{"compound": "trigonal CGe3Si2", "space_group": "No. 156", "system": "biaxially strained by +1% in the (11-20) plane", "method": "PBEsol", "density of states within about 0.2 eV of the Fermi energy [states/eV per atom]": 0.088, "E_strained − E_unstrained [meV atom⁻¹]": 2.144, "mean in-plane stress σ_∥ (positive = tensile) [GPa]": 1.994}